Simulation summary

Task: estimate the DFT-HSE06 result for W3ReS5Se3 (P3m1, trigonal).
Answer: net spin moment 0.1 μ_B/atom

Q: What does DFT (LDA) give for InFe3O6 (R3, rhombohedral)?
A: The net spin moment is 0.5 μ_B/atom.